First-principles data

Crystal	Space group	Method	Band center of the strongest IR absorption [cm⁻¹]	Intensity of the strongest infrared line [km/mol]	sum of IR intensities [km/mol]	Highest polar LO phonon frequency [cm⁻¹]
Ag5MgSbO6	P-31c	r²SCAN	371	1703	6914	637